Simulation summary

HNbS2, atomically thin sheet | HSE06+D3 | calculated minimum direct band gap 3.651 eV
PbSe2Zn, atomically thin sheet | mBEEF | calculated minimum direct band gap 0.706 eV
Po2Bi2S, sheet, two layers, parallel, Po over Bi | LDA (VWN) | calculated minimum direct band gap 0.532 eV
cadmium dibromide, atomically thin sheet, two layers, turned 180°, Br over Br | HSE06@PBE | calculated minimum direct band gap 4.240 eV
ordered Ga0.5Al0.5Se0.5S0.5, atomically thin sheet, two layers, parallel, Se over S | HISS | calculated minimum direct band gap 3.304 eV